Calculated properties

- chalcopyrite MgSiN2 in I-42d, No. 122: r²SCAN energy above competing phases 33 meV/atom
- Cd4SeS3 in P-4m2: HSE06 theoretical band gap 1.91 eV
- BeTi3B4C in P-6m2, No. 187: phonons alone in r2SCAN, at 300 K mean free path of electrons at 300 K in r2SCAN 29.6 nm
- TiPdPb in Pnma, (301) surface: PBEsol work function 4.14 eV